trigonal Sr₃ZrTiRuO₉ (space group P3m1), -2.4% [0001] uniaxial strain, lateral dimensions fixed by r²SCAN → density of states within about 0.4 eV of the Fermi energy 0.155 states/eV per atom, spin polarization ratio near the Fermi energy -98.92 %, maximum site-projected spin moment 1.102 μB
monoclinic FeV₂NbO₈ (space group C2/m) by GGA-PBE (remark: not the ground state) → maximum site-projected spin moment 3.341 μB
hexagonal Ni₆BC₂ (space group P-62m) by MACE-MPA-0 (machine-learned potential) (remark: without LO-TO splitting) → ω_max(Γ) 458 cm-1
trigonal Sn₂Si₆C₅Ge₃ (space group P3m1) by rev-vdW-DF2 → E_f 0.27 eV atom⁻¹
YInN2 (space group I41/amd) by MACE-MPA-0+D3(BJ) (machine-learned potential) → V/N 13.6 Å³/atom
orthorhombic La₂YCr₂Pb₇ (space group Cmmm) by GGA-PBE → V/N 28.8 Å³/atom
rhombohedral Li₂GeCrS₆ (space group R3) by PET-OMat-S (machine-learned potential) → V/N 18.4 Å³/atom
Ba3SrV2O9 (space group P63/mmc) by r²SCAN → maximum site-projected spin moment 0.000 μB